DFT results

PET-MAD-S 1.6 (machine-learned potential) predicts that ordered Ba$_{0.5}$Sr$_{0.5}$SiN$_2$ in Cmc2$_1$, no. 36 has an energy of formation of -1.40 eV/atom.
PBE+D3(BJ) gives ordered Hf$_{0.4}$Zr$_{0.6}$S$_2$ in C2/m, no. 12 an energy of formation of -1.68 eV/atom.
DFT-PBEsol gives rutile vanadium dioxide in P4$_2$/mnm, no. 136 (remark: doubtful) an energy of formation of -2.45 eV/atom. Experiment gives it a formation enthalpy of -713 kJ/mol (tetragonal).
DFT (LDA) gives In$_2$AlSb$_2$As in P3m1, no. 156 (remark: doubtful: it includes the strain energy of another functional's geometry) an energy of formation of -0.17 eV/atom.